Calculated properties

Task: estimate the r2SCAN result for Mn20Al3C6 (space group C2).
Answer: magnetic moment 0.00 μB/atom